Simulation summary

Compound & Symmetry & System & Functional & Remark & Result \\
\hline
SiO$_2$-covered Si(001) strained by 1.5% in biaxial compression & - & Si atom (bonded to 4 O at 1.53 to 1.68 Å; 1.5 Å from the defect's centre; 4.0 Å into the amorphous SiO2 from the interface) at an O dangling bond (backed by one Si) (charge -1; 5.4 Å into the amorphous SiO2 from the interface) in a stack & r2SCAN ΔSCF on HSE06 geometries & atoms' shifts narrowly missed their lab check; one small model of the interface; the frozen core made Si's shifts 12% too large in test molecules; includes this model's interface dipole & binding-energy shift of the Si 2p photoemission line from its mean position in the defect-free Si interior 1.16 eV \\
4H-carborundum & - & substitutional B impurity at the C site paired with a substitutional Al impurity at the Si site, 4H polytype, charge 0, on the C site with 4 Si at 1.89 Å and the Si site with 4 C at 1.89 to 1.90 Å, atom: Si with 3 C at 1.87 to 1.93 Å and 1 B at 1.93 Å, 1.9 Å from the defect & PBEsol ΔSCF on r2SCAN geometries & such values missed their lab check; the frozen core may make Si's shifts 10 to 20% too large & Si 2p core-level shift relative to the same site in the perfect crystal -0.48 eV; ΔE$_B$(Si 2p) relative to the perfect-crystal Si site average -0.46 eV \\
hexagonal lanthanum sesquioxide & - & O monovacancy paired with a substitutional Si impurity at the La site, charge +3, on the O site with 6 La at 2.73 Å and the O site with 4 La at 2.37 to 2.45 Å, atom: Si with 4 O at 1.66 to 1.68 Å, part of the defect & r2SCAN ΔSCF & such values missed their lab check; the frozen core may make Si's shifts 10 to 20% too large & Si 2p core-level binding energy shift relative to substitutional Si on the La site in charge state +1 0.17 eV; Si 2p initial-state CLS vs. Si_La (q = +1) 0.17 eV; core-hole screening contribution to the Si 2p binding-energy shift with respect to substitutional Si_La with charge +1 0.00 eV \\
HfO$_2$ on Si(001) with an interfacial SiO$_2$ layer & - & Si atom (bonded to 1 O at 1.67 Å, 1 N at 1.71 Å and 2 Si at 2.30 to 2.32 Å; bonded to the added N; 0.7 Å into the Si from the Si/SiO2 interface at the channel's upper face) at a Si dangling bond (backed by two Si and one O) with added NH2 (charge 0; 0.2 Å into the amorphous SiO2 from the Si/SiO2 interface at the channel's upper face) in a stack & r2SCAN ΔSCF on HSE06 geometries & atoms' shifts narrowly missed their lab check; one small model of the interface; the frozen core made Si's shifts 12% too large in test molecules & Si 2p core-level shift relative to the same atom in the defect-free structure 0.14 eV \\
HfO$_2$ (monoclinic, (001) orientation) on SiO$_2$ (amorphous) & - & Si atom (bonded to 4 O at 1.58 to 1.70 Å; 1.8 Å from the defect's centre; 1.1 Å into the amorphous SiO2 from the interface) at an O vacancy (charge +2; 0.6 Å into the amorphous SiO2 from the interface) in a stack & HSE06 ΔSCF & atoms' shifts narrowly missed their lab check; one small model of the interface; atoms move off their sites; the frozen core made Si's shifts 12% too large in test molecules & Si 2p core-level shift relative to the same atom in the defect-free structure 1.70 eV \\
wurtzite aluminium nitride & P6$_3$mc & substitutional Si impurity at the Al site paired with a substitutional Ge impurity at the Al site, charge 0, atom: Si with 4 N at 1.70 to 1.80 Å, part of the defect & r2SCAN ΔSCF & such values missed their lab check; the frozen core may make Si's shifts 10 to 20% too large & Si 2p core-level binding energy shift relative to substitutional Si on the Al site in charge state +1 -0.83 eV; Si 2p initial-state CLS vs. Si_Al (q = +1) -0.81 eV; core-hole screening contribution to the Si 2p binding-energy shift with respect to substitutional Si_Al with charge +1 -0.02 eV \\
Si3N4 on Si(001) & - & Si atom (bonded to 3 N at 1.71 to 1.80 Å and 1 Si at 2.26 Å; 2.3 Å from the defect's centre; 3.6 Å into the amorphous Si3N4 from the interface) at an N vacancy (charge -1; 3.2 Å into the amorphous Si3N4 from the interface) in a stack & HSE06 ΔSCF & atoms' shifts narrowly missed their lab check; one small model of the interface; the frozen core made Si's shifts 12% too large in test molecules; includes this model's interface dipole & binding-energy shift of the Si 2p photoemission line from its mean position in the defect-free Si interior 1.20 eV \\
CuAu-I ordered InGaAs$_2$ & P$\bar{4}$m2 & In monovacancy paired with a substitutional Si impurity at the In site, In and Ga in alternate (001) planes (the real alloy is mostly random), charge -2, atom: Si with 4 As at 2.39 to 2.43 Å, part of the defect & PBEsol ΔSCF on r2SCAN geometries & such values missed their lab check; one k-point can split like atoms by about 0.3 eV; the frozen core may make Si's shifts 10 to 20% too large & Si 2p core-level binding energy shift relative to substitutional Si on the Ga site in charge state +1 -0.83 eV \\
SiO$_2$ on (110)-oriented Si$_{0.75}$Ge$_{0.25}$ strained to match the silicon lattice & - & Si atom (bonded to 3 O at 1.62 to 1.64 Å and 1 Si at 2.41 Å; 1.2 Å from the defect's centre; 4.0 Å into the amorphous SiO2 from the interface) at an O vacancy (charge 0; 3.4 Å into the amorphous SiO2 from the interface) in a stack & r2SCAN ΔSCF on HSE06 geometries & atoms' shifts narrowly missed their lab check; one small model of the interface; the frozen core made Si's shifts 12% too large in test molecules & Si 2p core-level shift relative to the same atom in the defect-free structure -0.69 eV \\
SiO$_2$/4H-SiC(11$\bar{2}$0) interface & - & Si atom (bonded to 1 O at 1.82 Å and 3 C at 1.85 to 1.86 Å; 1.9 Å from the defect's centre; 2.3 Å into the 4H-SiC from the interface) at a C vacancy (charge 0; 2.2 Å into the 4H-SiC from the interface) in a stack & r2SCAN ΔSCF on HSE06 geometries & atoms' shifts narrowly missed their lab check; one small model of the interface; atoms move off their sites; the frozen core made Si's shifts 12% too large in test molecules & Si 2p core-level shift relative to the same atom in the defect-free structure 1.08 eV \\
HfO2/SiO2 on Si0.75Ge0.25(001) strained to Si & - & Si atom (bonded to 1 F at 1.61 Å, 2 Ge at 2.34 to 2.35 Å and 1 Si at 2.42 Å; bonded to the added F; 0.7 Å into the Si0.75Ge0.25 from the Si0.75Ge0.25/SiO2 interface at the channel's lower face) at a Si dangling bond (backed by two Ge and one Si) with added F (charge 0; at the Si0.75Ge0.25/SiO2 interface at the channel's lower face) in a stack & r2SCAN ΔSCF on HSE06 geometries & atoms' shifts narrowly missed their lab check; one small model of the interface; the alloy is an ordered stand-in; the frozen core made Si's shifts 12% too large in test molecules & Si 2p XPS chemical shift relative to the average binding energy inside defect-free Si$_{0.75}$Ge$_{0.25}$ 1.08 eV \\
SiO2 on the polar faces of GaN & - & Si atom (bonded to 3 O at 1.60 to 1.66 Å and 1 N at 1.78 Å; 2.4 Å from the defect's centre; 1.1 Å into the amorphous SiO2 from the interface at the N face (000-1) of GaN) at an O vacancy (charge +2; 1.3 Å into the amorphous SiO2 from the interface at the N face (000-1) of GaN) in a stack & r2SCAN ΔSCF on HSE06 geometries & atoms' shifts narrowly missed their lab check; one small model of the interface; includes a wider rearrangement of the stack; the frozen core made Si's shifts 12% too large in test molecules & Si 2p core-level shift relative to the same atom in the defect-free structure 1.75 eV \\
amorphous InGaZnO$_4$ capped with amorphous SiO$_2$ (model no. 2) & - & Si atom (bonded to 4 O at 1.61 to 1.64 Å; 6.1 Å from the defect's centre; 1.1 Å into the amorphous SiO2 from the interface) at an O vacancy with added H (charge +3; 0.6 Å into the amorphous InGaZnO4 from the interface) in a stack & r2SCAN ΔSCF on HSE06 geometries & atoms' shifts narrowly missed their lab check; one small model of the interface; includes a wider rearrangement of the stack; atoms move off their sites; the passivant doesn't stay bonded at the defect; the frozen core made Si's shifts 12% too large in test molecules & ΔE$_B$(Si 2p) referenced to the average line position inside the a-SiO$_2$ layer without the defect 0.66 eV \\
amorphous Al$_2$O$_3$ film on amorphous SiO$_2$ & - & Si atom (bonded to 4 O at 1.56 to 1.77 Å; 2.7 Å from the defect's centre; 1.2 Å into the amorphous SiO2 from the interface) at an O vacancy (charge +2; 2.9 Å into the amorphous SiO2 from the interface) in a stack & HSE06 ΔSCF & atoms' shifts narrowly missed their lab check; one small model of the interface; the frozen core made Si's shifts 12% too large in test molecules & Si 2p core-level shift relative to the same atom in the defect-free structure 2.13 eV \\
orthorhombic Hf$_{0.5}$Zr$_{0.5}$O$_2$(100)/amorphous SiO$_2$ stack & - & Si atom (bonded to 1 H at 1.42 Å and 3 O at 1.61 to 1.66 Å; bonded to the added H; 1.1 Å into the amorphous SiO2 from the interface) at an O vacancy with added 2 H (charge 0; 0.3 Å into the amorphous SiO2 from the interface) in a stack & r2SCAN ΔSCF on HSE06 geometries & atoms' shifts narrowly missed their lab check; one small model of the interface; the alloy is an ordered stand-in; atoms move off their sites; the frozen core made Si's shifts 12% too large in test molecules & ΔE$_B$(Si 2p) referenced to the average line position inside the a-SiO$_2$ layer without the defect -0.60 eV \\
Hf$_{0.5}$Zr$_{0.5}$O$_2$ on Si(001) with an interfacial SiO$_2$ layer & - & Si atom (bonded to 3 O at 1.69 to 1.78 Å and 1 Zr at 3.26 Å; 1.3 Å from the defect's centre; 0.7 Å into the amorphous SiO2 from the SiO2/Hf0.5Zr0.5O2 interface nearest the channel's lower face) at an O vacancy (charge 0; 0.1 Å into the amorphous Hf0.5Zr0.5O2 from the SiO2/Hf0.5Zr0.5O2 interface nearest the channel's lower face) in a stack & PBEsol ΔSCF on HSE06 geometries & atoms' shifts narrowly missed their lab check; one small model of the interface; a final state kept from drawing electrons into an empty level; the frozen core made Si's shifts 12% too large in test molecules; includes this model's interface dipole & binding-energy shift of the Si 2p photoemission line from its mean position in the defect-free Si interior 2.47 eV; Si 2p initial-state shift with respect to the average binding energy in the interior of the silicon without the defect 1.12 eV; ΔBE(Si 2p), final-state term, w.r.t. mean line inside defect-free Si 1.35 eV \\
zinc-blende aluminium arsenide & F$\bar{4}$3m & substitutional Si impurity at the Al site paired with a substitutional C impurity at the As site, charge 0, atom: Si with 1 C at 1.90 Å and 3 As at 2.45 Å, part of the defect & r2SCAN ΔSCF & such values missed their lab check; one k-point can split like atoms by about 0.3 eV; the frozen core may make Si's shifts 10 to 20% too large & Si 2p core-level binding energy shift relative to substitutional Si on the Al site in charge state +1 -0.26 eV; Si 2p initial-state CLS vs. Si_Al (q = +1) -0.35 eV; core-hole screening contribution to the Si 2p binding-energy shift with respect to substitutional Si_Al with charge +1 0.09 eV \\
sandwich of non-crystalline SiO$_2$ between molybdenum (110) slabs enriched in oxygen by 1.8 atoms per nm² & - & Si atom (bonded to 3 O at 1.65 to 1.71 Å and 1 C at 1.84 Å; bonded to the added C; 3.0 Å into the amorphous SiO2 from the electrode's outer plane) at C on O's site (1.4 Å outside the electrode's outer plane) in a stack & PBEsol ΔSCF on r2SCAN geometries & atoms' shifts narrowly missed their lab check; one small model of the interface; the stack has a lower, rebuilt form; the frozen core made Si's shifts 12% too large in test molecules & Si 2p core-level shift relative to the same atom in the defect-free structure -0.85 eV; initial-state component of the Si 2p CLS vs. the same atom in the defect-free cell -0.37 eV; final-state relaxation contribution to the Si 2p BE shift vs. the same atom with no defect -0.48 eV \\
ZB indium monophosphide & - & substitutional Si impurity at the In site paired with a substitutional Mg impurity at the In site, charge 0, atom: Si with 4 P at 2.27 to 2.30 Å, part of the defect & r2SCAN ΔSCF & such values missed their lab check; one k-point can split like atoms by about 0.3 eV; the frozen core may make Si's shifts 10 to 20% too large & Si 2p core-level binding energy shift relative to substitutional Si on the In site in charge state +1 -0.28 eV; Si 2p initial-state CLS vs. Si_In (q = +1) -0.29 eV; core-hole screening contribution to the Si 2p binding-energy shift with respect to substitutional Si_In with charge +1 0.01 eV \\
zircon-type ZrSiO$_4$ & - & Zr monovacancy paired with a substitutional F impurity at the O site, charge -1, atom: Si with 3 O at 1.60 to 1.61 Å and 1 F at 1.62 Å, 1.6 Å from the defect & HSE06 ΔSCF on r2SCAN geometries & such values missed their lab check; the frozen core may make Si's shifts 10 to 20% too large & Si 2p core-level shift relative to the perfect crystal 0.51 eV \\
HfO$_2$ on (001)-oriented Si & - & Si atom (bonded to 1 P at 2.20 Å and 3 Si at 2.37 to 2.42 Å; bonded to the added P; 1.6 Å into the Si from the interface) at a Si dangling bond (backed by two Si and one O) with P in place of the Si (charge -2; 0.4 Å into the Si from the interface) in a stack & HSE06 ΔSCF & atoms' shifts narrowly missed their lab check; one small model of the interface; includes a wider rearrangement of the stack; the frozen core made Si's shifts 12% too large in test molecules & Si 2p core-level shift relative to the same atom in the defect-free structure -0.31 eV \\
cubic Y2O3 & Ia-3 & N on O's site next to Si on Y's site, charge -2, on the Y site with 6 O at 2.25 to 2.33 Å, atom: Si with 1 N at 1.72 Å, 2 O at 1.73 to 1.75 Å and 3 Y at 2.88 to 3.00 Å, part of the defect & HSE06 ΔSCF on r2SCAN geometries & such values missed their lab check; the frozen core may make Si's shifts 10 to 20% too large & Si 2p core-level binding energy shift relative to substitutional Si on the Y site in charge state +1 -2.94 eV \\
h-boron nitride & - & substitutional Si impurity at the B site paired with antisite B on the N sublattice, at the measured lattice, charge +1, atom: Si with 3 N at 1.70 to 1.92 Å and 1 B at 1.85 Å, part of the defect & PBEsol ΔSCF on r2SCAN geometries & such values missed their lab check; the frozen core may make Si's shifts 10 to 20% too large & Si 2p core-level binding energy shift relative to substitutional Si on the B site in charge state +1 -0.88 eV \\
Si3N4 on the polar faces of Al0.25Ga0.75N & - & Si atom (bonded to 4 N at 1.73 to 1.80 Å; 1.8 Å from the defect's centre; 1.2 Å into the amorphous Si3N4 from the interface at the N face (000-1) of Al0.25Ga0.75N) at an N dangling bond (backed by two Ga and one Al) (charge +1; 0.6 Å into the Al0.25Ga0.75N from the interface at the N face (000-1) of Al0.25Ga0.75N) in a stack & HSE06 ΔSCF & atoms' shifts narrowly missed their lab check; one small model of the interface; the defect has rebonded away from its first site; the frozen core made Si's shifts 12% too large in test molecules & Si 2p core-level shift relative to the same atom in the defect-free structure 0.72 eV \\